AlInAg$_{2}$Se$_{4}$ in I$\bar{4}$ was studied in r²SCAN and r²SCAN+rVV10, where its static k value equals 10.
Within DFT-r2SCAN, Rb2Sn2O3 in R-3m is found to have a static k value of 9.